Computed values

- α-cristobalite SiO2(101) terminated by 4.9 non-geminal single silanol groups per nm², reaction O-Si(nPr)Cl2* + H2O → O-SiCl2(OH)* + C3H8 (co-reactant's ligand exchange; following O-H* + Si(nPr)Cl3 → O-Si(nPr)Cl2* + HCl; the grafted Si is bonded to one O of the surface), lateral cell area of 1.63 nm²: transition-state theory on rev-vdW-DF2//r2SCAN+rVV10 (remark: r2SCAN+rVV10 missed its lab check on barriers; a higher saddle may lie on the way) lg(r/s⁻¹) per free surface site, gas → TS, 1 Torr, 100 °C -18.7, lg(r/s⁻¹) per free surface site, gas → TS, 1 Torr, 200 °C -14.5, lg(r/s⁻¹) per free surface site, gas → TS, 1 Torr, 300 °C -11.7, lg(r/s⁻¹) per free surface site, gas → TS, 1 Torr, 400 °C -9.8, log10(k/s⁻¹) from the adsorbed state at 100 °C -16.8, log10(k/s⁻¹) from the adsorbed state at 200 °C -10.8
- Si(100)-(2×1), with one F on each dimer atom, etch step (*Si)2(*SiF)Si• + C2F6(g) → (*Si)2(*SiF)SiF + CF3(CF2)(g) (the dangling bond taking F from C2F6), 1.18 nm² cell: transition-state theory on rev-vdW-DF2//r2SCAN+rVV10 (remark: r2SCAN+rVV10 missed its lab check on barriers; its electronic state is in doubt; semilocal DFT tends to lower or remove radicals' barriers) log10 of the pseudo-first-order rate constant in s⁻¹ per free site, from the gas at 1 Torr and 25 °C -9.0, log10 of the pseudo-first-order rate constant in s⁻¹ per free site, from the gas at 1 Torr and 250 °C -4.2, log10 of the pseudo-first-order rate constant in s⁻¹ per free site, from the gas at 1 Torr and 600 °C -1.4, log10(k/s⁻¹) from the adsorbed state at 25 °C -0.9, log10(k/s⁻¹) from the adsorbed state at 250 °C 5.1
- Si(001)-(2×1):Cl, reaction BH3(g) + Cl* → BH2* + HCl(g) (exchange with a surface group; the two bonds swap partners) at a surface Ge atom next to Si, lateral cell size 2.36 nm²: transition-state theory on HSE06-D3(BJ)//r2SCAN+rVV10 with a ωB97M-V cluster correction (remark: not checked against measurements) log_10 r for barrier crossing from the gas phase (r in s⁻¹ per unoccupied site, p = 1 Torr, T = 400 °C) -10.6, log_10 r for barrier crossing from the gas phase (r in s⁻¹ per unoccupied site, p = 1 Torr, T = 600 °C) -7.5, log_10 r for barrier crossing from the gas phase (r in s⁻¹ per unoccupied site, p = 1 Torr, T = 800 °C) -5.5, log_10 r for barrier crossing from the gas phase (r in s⁻¹ per unoccupied site, p = 1 Torr, T = 1000 °C) -4.2